## adsorbed Ni atom on an isolated WS₂ monolayer (2H polytype) with both in-plane lattice constants expanded by 2%
rev-vdW-DF2 results
remark: not checked against measurements
binding energy of the free neutral atom to the sheet (positive if bound): 3.24 eV

## Cl adatom on the S side of free-standing monolayer Janus 2H-WSSe
HSE06 results
remark: not checked against measurements
binding energy of the free neutral atom to the sheet (positive if bound): 0.54 eV

## an adatom of Si on free-standing monolayer 1T-SnS2
HSE06 results
remark: depends on the cell's size; the same atoms are lower as another defect; not checked against measurements
binding energy of the free neutral atom to the sheet (positive if bound): 2.61 eV

## interstitial Si inside the layer of free-standing monolayer WSi₂N₄
r²SCAN+rVV10 results
remark: the same atoms are lower as another defect; not checked against measurements
binding energy of the free neutral atom to the sheet (positive if bound): -3.96 eV

## I adsorbed on free-standing single-layer 2H-MoTe₂
r²SCAN+rVV10 results
remark: not checked against measurements
binding energy of the free neutral atom to the sheet (positive if bound): 0.91 eV

## Fe adsorbed on free-standing single-layer 2H-MoSe₂
HSE06 results
remark: not checked against measurements
binding energy of the free neutral atom to the sheet (positive if bound): 0.61 eV